Computed values

When Co₂PdGe (space group Fm-3m) is calculated with PBE, the calculated band gap is 0.00 eV.
We ran HSE06 on Cd4SSe2Te (space group P3m1) and found that its calculated band gap is 0.91 eV.